DFT results

Crystal & Space group & System & Theory & Remark & Result \\
\hline
Ruddlesden-Popper Sr$_2$HfO$_4$ & I4/mmm & Hf$_{Sr}$ & r2SCAN with HSE06 band edges & further charges may be stable; The perfect crystal gains by a distortion that a defect or a carrier set off in another calculation, so it is probably unstable at 0 K, and these numbers are for the undistorted form; From another starting structure this defect rearranged the whole cell, so a lower form exists, its energies are upper limits, and its levels may be wrong & ZPL position for hole capture by a center of charge +1 4.37 eV; Franck-Condon shift d$_{FC}$ for capture of a hole by a center of charge +1 1.39 eV; mean energy of the phonons coupled to hole capture by a centre of charge +1 45 meV; lower bound on the electron–phonon coupling strength (Huang–Rhys S) for hole capture at defect charge +1 30.5; classical activation barrier to radiationless hole capture at a centre of charge +1 1.61 eV; luminescence band maximum for radiative capture of a hole by the defect with charge +1 2.99 eV \\
Li$_8$Ta$_2$O$_9$ & P$\bar{1}$ & W$_{Ta}$, site 2i at 0.24 0.13 0.64 & r2SCAN with HSE06 band edges & - & ZPL position for hole capture by a center of charge 0 4.30 eV \\
orthorhombic carnegieite NaAlSiO$_4$ & - & vanadium replacing Al, site 4a at 0.22 0.55 -0.0 & r2SCAN with HSE06 band edges & - & ZPL position for hole capture by a center of charge 0 3.31 eV; Franck-Condon shift d$_{FC}$ for capture of a hole by a center of charge 0 1.31 eV; mean energy of the phonons coupled to hole capture by a centre of charge 0 96 meV; lower bound on the electron–phonon coupling strength (Huang–Rhys S) for hole capture at defect charge 0 13.6; classical activation barrier to radiationless hole capture at a centre of charge 0 0.77 eV; luminescence band maximum for radiative capture of a hole by the defect with charge 0 2.00 eV \\
β-trisilicon tetranitride & P6$_3$/m & Gd$_{Si}$ & r2SCAN with HSE06 band edges & - & zero-phonon line energy E$_{ZPL}$ for capture of an electron by the defect with charge 0 4.50 eV; lattice relaxation energy for electron capture by the 0 charge state 1.50 eV; E$_{em}$ (radiative e⁻ capture, initial charge 0) 3.00 eV; emission linewidth at 300 K for electron capture by the 0 charge state 0.83 eV \\
Sr$_2$(NO$_3$)(OH)$_3$ & P$\bar{6}$2m & V$_{H}$ & r2SCAN with HSE06 band edges & - & ZPL position for hole capture by a center of charge -1 2.97 eV \\
mercury(II) hydroxide nitrate (Hg(NO$_3$)(OH)) & P2$_1$/c & V$_{H}$ & r2SCAN+rVV10 with HSE06 band edges & - & zero-phonon line energy E$_{ZPL}$ for capture of an electron by the defect with charge 0 2.30 eV; lattice relaxation energy for electron capture by the 0 charge state 1.12 eV; ⟨ħω⟩ (e⁻ capture, initial q = 0) 52 meV; classical electron capture barrier ΔE$_b$ (initial charge 0) 0.31 eV; E$_{em}$ (radiative e⁻ capture, initial charge 0) 1.18 eV; emission linewidth at 300 K for electron capture by the 0 charge state 0.65 eV \\
Ba$_3$SrO$_4$ & Cmmm & vanadium replacing Sr & r2SCAN with HSE06 band edges & further charges may be stable & ZPL position for hole capture by a center of charge +2 2.30 eV; Franck-Condon shift d$_{FC}$ for capture of a hole by a center of charge +2 1.11 eV; mean energy of the phonons coupled to hole capture by a centre of charge +2 63 meV; lower bound on the electron–phonon coupling strength (Huang–Rhys S) for hole capture at defect charge +2 17.6; classical activation barrier to radiationless hole capture at a centre of charge +2 0.32 eV; luminescence band maximum for radiative capture of a hole by the defect with charge +2 1.19 eV \\
neodymium sulfate hydroxide (Nd(SO$_4$)(OH)) & P2$_1$/c & Hf$_{Nd}$ & r2SCAN with HSE06 band edges & - & ZPL position for hole capture by a center of charge -1 4.81 eV \\
GeAs2O4 & P21/c & Se on As's site, site 4e at 0.38 0.14 -0.0 & r2SCAN with HSE06 band edges & - & ZPL position for hole capture by a center of charge 0 2.04 eV \\
HfZr$_3$O$_8$ & I$\bar{4}$2m & Cr$_{Hf}$ & r2SCAN with HSE06 band edges & - & zero-phonon line energy E$_{ZPL}$ for capture of an electron by the defect with charge 0 3.18 eV; lattice relaxation energy for electron capture by the 0 charge state 1.81 eV; ⟨ħω⟩ (e⁻ capture, initial q = 0) 55 meV; lower bound on the Huang–Rhys factor S for electron capture in charge state 0 32.9; classical electron capture barrier ΔE$_b$ (initial charge 0) 0.26 eV; E$_{em}$ (radiative e⁻ capture, initial charge 0) 1.38 eV \\
HfZrO4 & P21 & Zr vacancy & r2SCAN with HSE06 band edges & - & zero-phonon line energy E$_{ZPL}$ for capture of an electron by the defect with charge -3 3.86 eV; lattice relaxation energy for electron capture by the -3 charge state 1.51 eV; ⟨ħω⟩ (e⁻ capture, initial q = -3) 56 meV; lower bound on the Huang–Rhys factor S for electron capture in charge state -3 27.2; classical electron capture barrier ΔE$_b$ (initial charge -3) 0.91 eV; E$_{em}$ (radiative e⁻ capture, initial charge -3) 2.35 eV \\
Ba$_2$P$_2$TeO$_9$ & P$\bar{1}$ & Te$_{Ba}$, site 2i at 0.37 0.81 0.42 & r2SCAN with HSE06 band edges & - & ZPL position for hole capture by a center of charge +1 2.59 eV \\